First-principles data

Task: estimate the r2SCAN+rVV10 result for the reaction N-H* + MgCp2 → N-Mg(C5H5)* + CpH (first ligand exchange) on α-cristobalite SiO2(101) functionalized with 4.9 NH2 groups per square nanometer (1.63 nm² cell) (remark: the surface is metastable, as it has a lower form).
Answer: zero-point energy correction to the activation barrier from the adsorbed state -0.12 eV, ZPE(TS) − ZPE(separated reactants) -0.08 eV and ZPE correction to the reaction energy from separated reactants to separated products -0.02 eV

Task: estimate the r2SCAN+rVV10 result for the reaction SiHCl* → SiH* + Cl* (decomposition of an adsorbed fragment; the group's Cl moves to a surface Ge atom that is three or more bonds from its site) bridging neighbouring atoms of two dimers in one row (Ge and Ge) on Ge-terminated Si(001)-(2×1), clean apart from the reaction site, with Ge as the top atomic layer (2.36 nm² cell) (remark: the reference surface relaxed to a lower form).
Answer: ZPE correction to Ea -0.04 eV

Task: estimate the r2SCAN+rVV10 result for the etch step Br2(g) → Br (on a further Si and a further Si) + Br (on a further Si), with the surface's Si-Si parted (the first reaction of Br2 near the Si-Si back bond of (*Si)2SiBr2; once the site has reacted with 1 HBr) on Si(100)-(2×1), with one H on each dimer atom (1.18 nm² cell).
Answer: ZPE correction to the activation energy from the adsorbed state 0.00 eV, change in zero-point energy from the separated reactants to the transition state 0.01 eV, change in zero-point energy upon adsorption, before reaction 0.01 eV and zero-point vibrational energy (ZPVE) contribution to the reaction energy from isolated reactants to product 0.03 eV

Task: estimate the r2SCAN+rVV10 result for the etch step (*Ge)2GeCl2 + HCl(g) → (*Ge)GeCl3 + *GeH (HCl breaking the Ge-Ge back bond; once the site has reacted with 1 HCl) on Ge(111) with a monolayer of H (one on each outermost Ge atom) (1.25 nm² cell).
Answer: ZPE correction to the activation energy from the adsorbed state -0.11 eV, change in zero-point energy from the separated reactants to the transition state -0.07 eV, change in zero-point energy upon adsorption, before reaction 0.04 eV and zero-point vibrational energy (ZPVE) contribution to the reaction energy from isolated reactants to product 0.04 eV

Task: estimate the r2SCAN+rVV10 result for the reaction N-H* + Zr(MeCp)2Me(OMe) → N-Zr(MeCp)2(OMe)* + CH4 (first ligand exchange) on β-Si3N4(0001) terminated with 6.0 NH2 and 6.0 NH groups per nm² (1.50 nm² cell).
Answer: zero-point energy correction to the activation barrier from the adsorbed state -0.09 eV, ZPE(TS) − ZPE(separated reactants) -0.08 eV, ZPE contribution to the adsorption energy of the intact reactant 0.01 eV and ZPE correction to the reaction energy from separated reactants to separated products -0.05 eV

Q: What does r2SCAN+rVV10 give for the reaction C2H4(g) → C2H4* (addition to dangling bonds; one C atom bonds to the bare site) at a bare C atom on otherwise hydrogen-terminated diamond(110) (a neighbouring C bears H, 1.07 nm² cell)?
A: The zero-point energy correction to the activation energy from the adsorbed state is 0.00 eV, the ZPE correction to the apparent activation barrier, measured from the separated reactants is 0.04 eV, the change in zero-point energy on adsorption, before reaction is 0.04 eV and the zero-point correction to ΔE_rxn, from the separated reactants to the product is 0.09 eV.

Q: What does r2SCAN+rVV10 give for the etch step NF3(g) → F (on 1 Zn) + NF2 (on 1 S) (NF3 breaking its N-F bond) on bare cubic zinc-blende ZnS(110) (1.22 nm² cell)?
A: The zero-point correction to the activation barrier from the adsorbed state is -0.04 eV, the zero-point vibrational energy correction to the TS energy, with separated reactants as the zero of energy is -0.01 eV, the ZPVE correction to the adsorption energy before reaction is 0.03 eV and the change in zero-point energy from the separated reactants to the product is -0.01 eV.

Q: What does r2SCAN+rVV10 give for the reaction N2H4 → NHNH2* + H* (dissociative adsorption) on InP(110) surface, no adsorbates or surface termination groups (1.47 nm² cell)?
A: The zero-point energy correction to the activation energy from the adsorbed state is -0.18 eV, the ZPE correction to the apparent activation barrier, measured from the separated reactants is -0.11 eV, the change in zero-point energy on adsorption, before reaction is 0.07 eV and the zero-point correction to ΔE_rxn, from the separated reactants to the product is -0.06 eV.

Q: What does r2SCAN+rVV10 give for the etch step *Al + *OH + HF(g) + HF(g) → *Al-F + HF(g) + H2O(g) (HF turning OH into H2O, with a second HF as the proton's relay) on hydroxylated α-Al2O3(1-102), with 4.1 terminal OH and 4.1 bridging OH per nm² (1.22 nm² cell) (remark: the saddle covers only a later part of the step)?
A: The zero-point correction to the activation barrier (from the start of the path) is -0.03 eV and the change in zero-point energy from the separated reactants to the transition state is 0.19 eV.

Task: estimate the r2SCAN+rVV10 result for the reaction B2H6 → H* + B2H5* (dissociative adsorption) on bare TiN(100) (1.16 nm² cell).
Answer: zero-point energy correction to the activation energy from the adsorbed state -0.15 eV, ZPE correction to the apparent activation barrier, measured from the separated reactants -0.12 eV, change in zero-point energy on adsorption, before reaction 0.03 eV and zero-point correction to ΔE_rxn, from the separated reactants to the product -0.08 eV

Q: What does r2SCAN+rVV10 give for the etch step (*NH)2(*O)Si(OH) + HF(g) + HF(g) → (*NH)2SiF(OH) + *OH + HF(g) (HF breaking the Si-O back bond, with a second HF as the proton's relay) on amorphous Si2N2O with surface concentrations [NH2] = 1.7 nm⁻², [OH] = 3.4 nm⁻² and [NH] = 3.4 nm⁻² (at the Si that starts bonded to O at 1.62, O at 1.66, N at 1.70 and N at 1.73 Å, whose 1.66 Å bond breaks, 1.18 nm² cell) (remark: one patch of a glass that a learned potential made; one site of one small amorphous model; the surface is metastable, as it has a lower form)?
A: The ZPE correction to the activation energy from the adsorbed state is 0.04 eV, the change in zero-point energy from the separated reactants to the transition state is 0.14 eV and the ΔE_ZPE (coadsorption of both molecules, before reaction) is 0.10 eV.

Q: What does r2SCAN+rVV10 give for the etch step (*As)2(*AsBr)InBr → the surface without it + InBr(g) (InBr leaving; once the site has reacted with 1 Br2) on InAs(110) at zero adsorbate coverage (1.57 nm² cell) (remark: the saddle covers only part of the step)?
A: The ZPVE correction to the reaction barrier is -0.03 eV.

Q: What does r2SCAN+rVV10 give for the reaction NH3(g) + CH3* → NH2* + CH4(g) (exchange with a surface group; the molecule's H atom bonds to the surface group's C atom, and the rest of the molecule stays on the surface) at a surface Ga atom on otherwise clean GaN(10-10) surface (a neighbouring N bears H, 1.32 nm² cell) (remark: the saddle covers only a later part of the step)?
A: The zero-point energy correction to the activation energy from the adsorbed state is -0.15 eV and the ZPE correction to the apparent activation barrier, measured from the separated reactants is -0.02 eV.

Task: estimate the r2SCAN+rVV10 result for the ligand transfer F* + AlCl3 → Cl* + AlFCl2, which hands Cl to the added Al atom (originally bonded to 5 F) on α-AlF3(01-12) with one added AlF3 unit (1.92 nm² cell).
Answer: zero-point correction to the activation barrier from the adsorbed state -0.03 eV, zero-point vibrational energy correction to the TS energy, with separated reactants as the zero of energy 0.01 eV, ZPVE correction to the adsorption energy before reaction 0.05 eV and ZPE correction to the reaction energy (separated reactants → separated products) -0.01 eV

Task: estimate the r2SCAN+rVV10 result for the reaction O-ZnCl* + H2O → O-Zn(OH)* + HCl (co-reactant's ligand exchange; following O-H* + ZnCl2 → O-ZnCl* + HCl; the grafted Zn is bonded to one O and one OH of the surface) on hydroxylated wurtzite-phase ZnO(0001) surface, with 5.6 bridging OH per nm² (1.08 nm² cell) (remark: other bonds change too; the polar slab has an unscreened field; the reference surface relaxed to a lower form; the saddle covers only part of the step; the surface rearranged as it relaxed).
Answer: zero-point energy correction to the activation barrier from the adsorbed state -0.01 eV and ZPE(TS) − ZPE(separated reactants) 0.08 eV

Q: What does r2SCAN+rVV10 give for the reaction O-H* + TaF5 → O-TaF4* + HF (first ligand exchange) on hydroxylated m-HfO2(-111) (2.3 terminal OH nm⁻², 2.3 bridging OH nm⁻²) (1.31 nm² cell)?
A: The zero-point energy correction to the activation barrier from the adsorbed state is -0.07 eV, the ZPE(TS) − ZPE(separated reactants) is -0.01 eV, the ZPE contribution to the adsorption energy of the intact reactant is 0.06 eV and the ZPE correction to the reaction energy from separated reactants to separated products is -0.07 eV.

Q: What does r2SCAN+rVV10 give for the reaction Sb(CH3)3(g) → Sb(CH3)2* + CH3* (dissociative adsorption; Sb(CH3)2 goes to the Ga atom and CH3 to the As atom) at two bonded surface atoms (bare Ga and bare As) on clean GaAs(111)A-(2×2) surface (1.66 nm² cell) (remark: a structure isn't fully relaxed)?
A: The zero-point energy correction to the activation energy from the adsorbed state is -0.07 eV and the ZPE correction to the apparent activation barrier, measured from the separated reactants is -0.03 eV.